First-principles data

Pd2Si (space group P-62m, hexagonal), Ir dopant on a Si site, the lowest of the inequivalent sites; r²SCAN (remark: not checked against measurements); solution energy (against bulk Ir and bulk Si): 2.94 eV
interstitial Sn in amorphous HfO2, charge +1, Fermi level at mid-gap, mean over cells' lowest sites; DD-PBE0 on r2SCAN geometries (remark: not checked against measurements; a learned potential made the glass; an electronic state is unsure; the glass settled further in some cells); solution energy (against a free Sn atom): -1.38 eV
interstitial Ag in amorphous SiOCN containing 11% H, charge -1, Fermi level at mid-gap, mean over cells' lowest sites; r²SCAN (remark: not checked against measurements; the glass is a bond-switching model); solution energy (against bulk Ag): 2.20 eV; solution energy (against a free Ag atom): -0.68 eV
Hf (space group P6_3/mmc, hexagonal), substitutional Cd atom; PBEsol on r2SCAN geometries (remark: not checked against measurements); solution energy (against bulk Cd): 0.04 eV
extra Ag atom in amorphous hydrogenated SiC (SiC:H) containing 42% H, charge +1, Fermi level at mid-gap, mean over cells' lowest sites; r²SCAN (remark: not checked against measurements; the glass is a bond-switching model); solution energy (against bulk Ag): 2.50 eV; solution energy (against a free Ag atom): -0.37 eV
interstitial La in amorphous Zr2Al2O7, charge +3, Fermi level at mid-gap, mean over cells' lowest sites; DD-PBE0 on r2SCAN geometries (remark: not checked against measurements; a learned potential made the glass); solution energy (against a free La atom): -9.05 eV
AlRh (space group Pm-3m, cubic), W dopant on a Rh site, rich limits set by the pure elements or spontaneous vacancies, ignoring other compounds; r²SCAN (remark: not checked against measurements); solution energy (Rh-rich, W from bulk W): 2.97 eV; solution energy (Al-rich, W from bulk W): 1.19 eV
WN (space group Pm-3m), interstitial Sn; RPBE on r2SCAN geometries (remark: not checked against measurements; it pushes an atom of W off its site); solution energy (against bulk Sn): 4.88 eV
a-Ga2O3, one Ne atom, at one cell's lowest site, centred 2.45 Å from the nearest atom of the undisturbed glass, closest contact Ne to O 2.57 Å; r2SCAN+rVV10 (remark: not checked against measurements; a learned potential made the glass); solution energy (from the free gas, negative if bound): 0.06 eV; zero-point correction to the solution energy: 0.03 eV
an extra In atom in amorphous CaMgSi2O6, charge +1, Fermi level at mid-gap, mean over cells' lowest sites; HSE06 on r2SCAN geometries (remark: not checked against measurements; a learned potential made the glass); solution energy (against a free In atom): -1.40 eV
an extra Ga atom in amorphous Cu50Zr50, relaxed from the largest voids, mean over sites; r²SCAN (remark: not checked against measurements; a learned potential made the glass); solution energy (against bulk Ga): -0.68 eV
amorphous Y2O3, one triplet O2 molecule, at one cell's lowest site, centred 2.05 Å from the nearest atom of the undisturbed glass, closest contact O to O 2.58 Å; PBE0-D3(BJ) on r2SCAN+rVV10 geometries (remark: not checked against measurements; a learned potential made the glass; bonds of the glass change; the search can miss sites where the gas takes an electron or reacts; the gas is partly an ion, which semilocal DFT favours); solution energy (from the free gas, negative if bound): 0.53 eV
B2Hf (space group P6/mmm, hexagonal), Cr dopant on a Hf site; RPBE on r2SCAN geometries (remark: not checked against measurements; may not be converged with the cell's size); solution energy (against bulk Cr and bulk Hf): 3.04 eV
TaN (space group P-62m), Pd on N's site, rich limits set by the pure elements or spontaneous vacancies, ignoring other compounds; optB86b-vdW on r2SCAN geometries (remark: not checked against measurements; may not be converged with the cell's size); solution energy (Ta-rich, Pd from bulk Pd): 5.22 eV; solution energy (N-rich, Pd from bulk Pd): 7.90 eV
AlCTi2 (space group P6_3/mmc, hexagonal), Pd dopant on a C site; r²SCAN (remark: not checked against measurements); solution energy (against bulk Pd and diamond): 6.01 eV
N3Nb4 (space group I4/mmm, tetragonal), B interstitial defect, most stable site, B next to 6 Nb, B taken from B2H6 with release of H2; r2SCAN+rVV10 on rescaled r2SCAN geometries (remark: not checked against measurements); solution energy (without zero-point energy): -0.71 eV; solution energy (with zero-point energy from r2SCAN): -1.03 eV